{"formula": "vanadium monoselenide", "sg": "P6̄m2", "xc": "PET-OMat-S (machine-learned potential)", "remark": "without LO-TO splitting", "ω_max(Γ) [cm-1]": 272}
{"formula": "CaMgZn₂Cd", "sg": "I4̄m2", "xc": "GGA-PBEsol", "remark": "without LO-TO splitting", "ω_max(Γ) [cm-1]": 231}
{"formula": "K₂BaCd₂O₄", "sg": "C2/m", "xc": "r²SCAN", "remark": "without LO-TO splitting", "ω_max(Γ) [cm-1]": 495}
{"formula": "Mo3S2SeTe3", "sg": "Cm", "xc": "rVV10", "remark": "without LO-TO splitting", "ω_max(Γ) [cm-1]": 378}